First-principles data

r²SCAN predicts that the (213) facet of Ta₆Ni₁₆Ge₃Si₄ (I4/mmm) (NSP calculation) has a surface energy γ of 2.5 J m⁻².